First-principles data

| Compound | Case | Method | Lattice constant a [Å] | Height between the outermost atoms [Å] | Mean distance from the doped site to its 3 nearest neighbours [Å] | Change in area per atom [%] |
|---|---|---|---|---|---|---|
| TiSSe | Bi substitutional on Se in a sheet, sublattice concentration 1/12 | DFT (PBE) | 3.457 | 3.464 | 3.099 | -1.055 |